Simulation summary

[r2SCAN+rVV10] Ru(0001), with a quarter layer of O in hcp hollows (2×2), band of the symmetric N-C stretch of CH3 bonded to N (4 modes per cell) at the reacting site after the step Hf(NMe2)4 → Hf(NMe2)3* + NMe2*, 1.0 nm² cell (remark: such values missed their lab check in r2SCAN+rVV10; the product may have lower forms): lowest harmonic frequency in the band = 905 cm⁻¹, highest harmonic frequency in the band = 977 cm⁻¹
[r2SCAN+rVV10] bare Rh(111), band of the umbrella of CH3 bonded to In (2 modes per cell) at the reacting site after the step InMe3 → InMe2* + Me*, 1.0 nm² cell (remark: such values missed their lab check in r2SCAN+rVV10; the product may have lower forms): lowest harmonic frequency in the band = 1114 cm⁻¹, highest harmonic frequency in the band = 1122 cm⁻¹
[r2SCAN+rVV10] amorphous SiO2 with 4.1 OH per nm², band of the antisymmetric deformation of CH3 bonded to N (mixed with the antisymmetric deformation of CH3 bonded to C; scissor of CH2 bonded to C and N; 5 modes per cell) at the reacting site before the step O-H* + (O)2Hf(NEtMe)2* → (O)3Hf(NEtMe)* + HNEtMe (earlier: Hf(NEtMe)4 binds at O-H and loses NEtMe as HNEtMe, then the grafted group loses NEtMe as HNEtMe to another O-H), 1.5 nm² cell (remark: such values missed their lab check in r2SCAN+rVV10; one small patch, and a learned potential made the glass): lowest harmonic frequency in the band = 1460 cm⁻¹, highest harmonic frequency in the band = 1501 cm⁻¹, harmonic wavenumber ν̃ probed by a surface-normal electric field = 1472 cm⁻¹, IR frequency in the harmonic approximation, with the E-field along the surface = 1487 cm⁻¹
[r2SCAN+rVV10] (0001)-oriented β-Si3N4 with 6.0 OH and 6.0 NH surface species per nm², band of the umbrella of CH3 bonded to Si (3 modes per cell) at the reacting site after the step O-H* + SiMe3(NMe2) → O-SiMe3* + HNMe2, 1.5 nm² surface cell (remark: such values missed their lab check in r2SCAN+rVV10; the product may have lower forms): lowest harmonic frequency in the band = 1274 cm⁻¹, highest harmonic frequency in the band = 1285 cm⁻¹, harmonic wavenumber ν̃ probed by a surface-normal electric field = 1283 cm⁻¹, IR frequency in the harmonic approximation, with the E-field along the surface = 1276 cm⁻¹